Al(N(CH3)2)Cl2 adsorbed on Al-terminated NiAl(100) was studied in RPBE//rev-vdW-DF2 (remark: the same calculation in rev-vdW-DF2 missed its lab check), where its adsorption energy (negative if bound) equals -1.86 eV and its formation energy (against Al(s), CH4(g), NH3(g), HCl(g) and H2(g)) equals -1.84 eV.

the reaction Si$_2$H$_6$* → SiH$_3$SiH$_2$* + H* on Si-terminated NbSi$_2$(10-12) precovered with 7.8 CH$_3$O per nm² (lateral cell area: 1.53 nm²) was studied in harmonic transition-state theory on RPBE//rev-vdW-DF2 (remark: the surface itself rearranges; an adsorbed state may be short-lived; it may split as it lands; the barrier may be far too high, as the top wasn't joined to the reactant; no saddle, as the path falls straight to the products; the reactant is unbound in this method, so this means little), where its log10 of the forward rate constant in s⁻¹ (200 °C) equals -12.0, its log10 of the forward rate constant in s⁻¹ (300 °C) equals -8.3 and its log10 of the forward rate constant in s⁻¹ (400 °C) equals -5.6.

A surface Mo atom (bonded to 10 Mo, and to 2 C and Co of the adsorbate; 0.2 Å below the adsorbate-free surface's top heavy atom) beside intact adsorbed Co(CO)3(NO) on Mo(110) (clean surface) (adsorbed at an areal density of 0.89/nm²) was studied in r2SCAN ΔSCF on r2SCAN+rVV10 geometries (remark: its lab check passed, but had no case like this), where its core-level Mo 3d5/2 binding energy (from the Fermi level, calibrated to one measured line) equals 227.39 eV, its core-level Mo 3d5/2 binding-energy shift (relative to the substrate's own line) equals -0.51 eV, its initial-state part of the Mo 3d5/2 shift (relative to the substrate's own line) equals -0.49 eV and its final-state (screening) part of the Mo 3d5/2 shift (relative to the substrate's own line) equals -0.02 eV.

Within HSE06, the O$_{\mathrm{i}}$-Ti$_{\mathrm{Hf}}$ associate in ferroelectric orthorhombic HfO$_2$ (charge -1, spin 1/2, about C1 symmetry, nucleus: Ti with 7 O at 1.86 to 2.44 Å, part of the defect, 2.96 Å from the atom with the most spin) (remark: transition-metal guests' couplings missed their lab check; this charge is never the stable one; the electron may be partly the host's own) is found to have an isotropic ⁴⁷Ti hyperfine coupling a of 2.02 MHz and an axial ⁴⁷Ti hyperfine coupling b (A∥ = a + 2b) of 0.17 MHz.

A Se$_{\mathrm{Si}}$ center in zinc-blende Si$_{0.5}$Ge$_{0.5}$ (an ordered alloy, charge +1, spin 1/2, about Td symmetry, nucleus: Ge with 3 Si at 2.38 to 2.39 Å and 1 Se at 2.60 Å, with the most spin, mean of 4 alike) was studied in r2SCAN on HSE06 geometries, where its net spin on the atom (in its Voronoi cell) equals 0.127 electrons.

Within PBEsol, the band of the bend of SiH bonded to three Si (2 modes per cell) at the reacting site before the step Cl* + H* → HCl(g) (at neighbouring atoms of two dimers in one row (Si-Cl and Si-H)) on otherwise clean Si0.75Ge0.25(001)-2×1 (2.4 nm² cell) (remark: not checked against measurements; rough, from few k-points) is found to have an infrared intensity (per cell, summed over both in-plane directions) of 790 km/mol.

Within RPBE, C on Ge's site next to Si on Ge's site in diamond-cubic Ge in Fd-3m (at the measured lattice, charge 0, C3v symmetry, local vibrational mode: the 2nd highest of 4, 2-fold degenerate) is found to have a harmonic wavenumber (64-site cell, one k-point) of 510 cm-1.

The band of the in-plane vibration of H bonded to three Ru (mixed with the up-and-down vibration of H bonded to three Ru; the highest in wavenumber of 3 such; one mode per cell) at the reacting site after the step SiH2Cl* → SiH2* + Cl* (earlier: SiH2Cl2 dissociates at its bond to Cl) on Ru(0001) (clean) (A$_{cell}$ = 1.0 nm²) was studied in rev-vdW-DF2 (remark: not checked against measurements; two H had left the Si atom beforehand, which the equation doesn't show; the product may have lower forms), where its infrared intensity (per cell, field normal to the surface) equals 0.1 km/mol.

Within r2SCAN+rVV10+SOC, S-site Ti in free-standing 1T-HfS$_2$ single layer (remark: the same atoms are lower as another defect; such values missed their lab check) is found to have a transition level above valence band (+1/0) of 1.32 eV, a transition level below conduction band (+1/0) of 0.24 eV and a transition level relative to the vacuum level (+1/0) of -5.32 eV.

An O atom (bonded to 2 Si of the surface; one of 2 alike) of reacted RuO4 (split into O2Ru (on Si) and 2 × O (on Si)) on silicon (100) surface in the 2×1 reconstruction with one fluorine atom bonded to each dimer atom (adsorbed at an areal density of 0.85/nm²) was studied in HSE06 ΔSCF on r2SCAN+rVV10 geometries (remark: its lab check passed, but had no case like this; other products may be lower), where its core-level O 1s binding energy (from the vacuum level of the adsorbate-free surface, calibrated to one measured line) equals 537.80 eV.

Vacancy-mediated migration of Re in OsAl in No. 221 (Al sublattice, paired with V_Al, rich limits at the elemental references or the onset of spontaneous vacancy formation, other compounds not considered) was studied in RPBE on r2SCAN geometries (remark: the same calculation in r2SCAN missed its lab check; diffusion in real samples may be far faster), where its activation energy of diffusion with equilibrium vacancies (Os-rich) equals 6.71 eV and its activation energy of diffusion with equilibrium vacancies (Al-rich) equals 7.44 eV.

Within rev-vdW-DF2, an ordered monolayer of the thiol C12H23F3S (R-SH → RS* + H*, R = 12,12,12-trifluorododecyl, H* on a surface anion) on bare rutile TiO2(110) (2.61 molecules per nm², 1 per cell) (remark: this kind of calculation missed its lab check; sensitive to the slab's thickness; such tilts were far too large) is found to have a tilt of the tails from the surface normal of 62 degrees.

Within RPBE//rev-vdW-DF2, C2H5 adsorbed on Ir(111) precovered with 1.9 (MeCp) per nm² (1.61 nm² cell) (remark: the same calculation in rev-vdW-DF2 missed its lab check on clean surfaces) is found to have a formation energy (against CH4(g) and H2(g)) of 1.77 eV.

Within r2SCAN+rVV10, the reaction H2S(g) → S(surface) + H2(g) on bare Au(100) following sulfur adsorption, 8.9 × 10¹⁴ cm⁻² S added (A = 1.34 nm² per surface cell) (remark: this method missed its lab check; a rebuilt layer, which a real surface needn't reach) is found to have a mean reaction energy (from zero up to this coverage) of -0.24 eV.

Within r2SCAN, a gallium dangling bond back-bonded to three N atoms with an F atom added, near the interface of SiO$_2$ on GaN(1-100) (in the GaN, 0.7 Å away from interface 2) (remark: one site in one model; the site was built around H, so may be tight; a lower structure may be missing; not checked against measurements) is found to have a passivation reaction energy (negative if exothermic) exchanging atoms with F2 molecules (Fermi level at mid-gap of GaN) of -3.41 eV and a passivation reaction energy (negative if exothermic) from HF, releasing 1/2 H2 (Fermi level at mid-gap of GaN) of -0.59 eV.

NbP in No. 109 (NbAs-type crystal, [110] shear loading on (001), cell otherwise free to relax) was studied in r2SCAN, where its strain normal to the plane (at 21% shear strain) equals 4.1 %, its strain normal to the plane (at 24.5% shear strain) equals 5.5 % and its strain normal to the plane (at 28% shear strain) equals 6.8 %.

Within ωB97M-V//r2SCAN+rVV10, the reaction Zr(tfac)2* + F* + Htfac(g) → Zr(tfac)3* + HF(g) (tfac = trifluoroacetylacetonate) at a top Zr atom (originally bonded to 6 F; already out on the surface, 6.4 Å from its lattice site) on ZrO$_2$(-111) (monoclinic, fluorinated surface, 18.0 F/nm²) (surface: rebuilt, cell area: 1.33 nm²) (remark: not checked against measurements; crowded by its periodic images; includes a rearrangement of the surface; the surface has many rebuilt forms, and lower ones may exist; the surface is metastable, as it has a lower form) is found to have a reaction energy of the ligand's uptake of 0.13 eV.

Within binary-encounter-Bethe (BEB) theory on G0W0 levels//ωB97X-D3(BJ), gaseous VO (name: vanadium monoxide) (remark: not checked against measurements) is found to have a total electron-impact ionization cross section at 50 eV of 5.92 Å², a total electron-impact ionization cross section at 70 eV of 6.24 Å², a total electron-impact ionization cross section at 100 eV of 6.18 Å², a total electron-impact ionization cross section at 200 eV of 5.18 Å², a total electron-impact ionization cross section at 500 eV of 3.23 Å² and a total electron-impact ionization cross section at 1000 eV of 2.01 Å².

the gas-phase insertion Ti(CH3)2Cp2 + SiCl2 → Ti(SiCl2CH3)(CH3)Cp2 was studied in transition-state theory with Eckart tunneling on r2SCAN-D4//ωB97X-D3(BJ) (remark: the same calculation in ωB97M-V missed its lab check on rates; overstated, as the saddle lies below the reactants; may be far slower at low pressure), where its log10 of the rate constant in cm³ molecule⁻¹ s⁻¹ (100 °C, high-pressure limit) equals -14.0, its log10 of the rate constant in cm³ molecule⁻¹ s⁻¹ (200 °C, high-pressure limit) equals -14.3, its log10 of the rate constant in cm³ molecule⁻¹ s⁻¹ (300 °C, high-pressure limit) equals -14.5 and its log10 of the rate constant in cm³ molecule⁻¹ s⁻¹ (400 °C, high-pressure limit) equals -14.6.

Within ωB97X-D3(BJ), the initial complex formed between Ta(CH$_3$O)I$_4$ and CH$_3$OH in the gas phase before protolytic cleavage to Ta(CH$_3$O)$_2$I$_3$ and HI (total electron spin 0) is found to have a Ta-I distance (bond that the reaction breaks) of 2.73 Å, a Ta-I Mayer bond order (bond that the reaction breaks) of 1.01, a H-O distance (bond that the reaction breaks) of 0.97 Å, a H-O Mayer bond order (bond that the reaction breaks) of 0.91, a Ta-O distance (bond that the reaction forms) of 2.26 Å and a Ta-O Mayer bond order (bond that the reaction forms) of 0.39.

Al on Si's site next to Al on Si's site in Si2N2O in Cmc21 (charge -1, spin 1/2, about C1 symmetry, nucleus: Al with 1 O at 1.70 Å and 3 N at 1.81 to 1.87 Å, part of the defect, 1.87 Å from the atom with the most spin) was studied in HSE06 (remark: the isotropic part lacks core polarization), where its isotropic ²⁷Al hyperfine coupling a equals -22.6 MHz and its axial ²⁷Al hyperfine coupling b (A∥ = a + 2b) equals 0.51 MHz.

the gas-phase reaction CHCCHCCO → CHCCHC + CO was studied in ωB97M-V//PBE0-D3(BJ) (remark: not checked against measurements; a species has a lower, rearranged form), where its reaction enthalpy at 298 K equals 378.8 kJ/mol.

Zn-doped SiGe (F-43m, 3.7×10²⁰ cm⁻³, 1.56% of Ge sites substituted) (ordered alloy supercell, periodic charge-neutral doping, pristine r2SCAN lattice constants, SOC not included) was studied in r2SCAN (remark: not checked against measurements), where its theoretical band gap of the undoped host equals 0.774 eV.

an extra Y atom in organosilicate glass (SiCOH) with one methyl group to each Si (mean over cells' lowest sites) was studied in PBEsol on r2SCAN geometries (remark: not checked against measurements; the glass is a bond-switching model), where its transition level above valence band (+2/+1) equals 0.76 eV and its transition level above valence band (+1/0) equals 4.43 eV.

Within DD-r2SCAN, a Se$_{\mathrm{O}}$ center in m-ZrO$_2$ (O site, CN = 3 (Zr), d$_{avg}$ = 2.09 Å, M = 1 μB (q = +1), 0 μB (q = 0)) (remark: it has rearranged away from the named sites; one charge is never the lowest (negative U)) is found to have a transition level above valence band (+1/0) of 2.33 eV and a transition level below conduction band (+1/0) of 3.68 eV.

The loosely packed step along the [11-2] direction on the (111) facet of Pt in No. 225 (obtained from the unreconstructed stepped (354) surface with single-layer steps and 11.1 Å terraces) was studied in RPBE on rescaled PBEsol geometries (remark: the same calculation in r2SCAN+rVV10 missed its lab check), where its step formation energy per period equals 491 meV and its step formation energy per length equals 100.4 meV/Å.

Within PBEsol, Zn interstitial migration in AlAs (path: the lowest for long-range travel, charge 0) (remark: a rival form or path lies close; not checked against measurements) is found to have a lowest principal value of the saddle's elastic dipole less the ground state's orientation average (positive if it expands the crystal) of -6.3 eV, a middle principal value of the saddle's elastic dipole less the ground state's orientation average (positive if it expands the crystal) of 5.1 eV and a highest principal value of the saddle's elastic dipole less the ground state's orientation average (positive if it expands the crystal) of 5.1 eV.

Within PBEsol, the band of the bend of OH bonded to Si (mixed with the Si-O stretch of OH bonded to Si; motion of the slab's own bonds; 2 modes per cell) at the reacting site before the step O-H* + SiMe3(NEt2) → O-SiMe2(NEt2)* + CH4 on α-cristobalite SiO2(101) with 4.9 single silanols per nm² (1.6 nm² cell) (remark: not checked against measurements) is found to have an infrared intensity (per cell, field normal to the surface) of 30 km/mol.

A Zn atom (neighbours O at 1.93, 2.00, 2.03 and 2.07 Å; nearest metal Ga at 2.83 Å) in amorphous Ga-Zn mixed oxide with a molar Ga-to-Zn ratio of 5:1 (quenched sample no. 4, free of defects) was studied in LAK ΔSCF on r2SCAN geometries (remark: not checked against measurements; a learned potential made the glass), where its core-level Zn 2p binding-energy shift (relative to its element's mean in the defect-free film) equals 0.10 eV.

Within rev-vdW-DF2, atomic B on the Rh(110) surface (1.6 B atoms/nm², most stable site) (remark: this method missed its lab check on pure metals) is found to have an adsorption energy (B taken from gaseous BH3 minus 3/2 H2, negative if exothermic) of -1.82 eV.

Sn on Nb's site in ferroelectric LiNbO3 in R3c was studied in DD-RSH-CAM, where its displacement of the Sn atom from the lattice site (charge +3) equals 0.40 Å, its distance from the Sn atom to its nearest neighbour, O (charge +2) equals 1.97 Å and its displacement of the Sn atom from the lattice site (charge +2) equals 0.32 Å.

The V$_{\mathrm{Ga}}$-Te$_{\mathrm{As}}$ associate in GaAs (minimum-energy configuration at every charge state) was studied in HSE06 (remark: the spin is unsure; it may have changed its form), where its transition level above the valence band top at -2% biaxial strain in the (001) plane in the most favourable orientation (0/-1) equals 0.188 eV.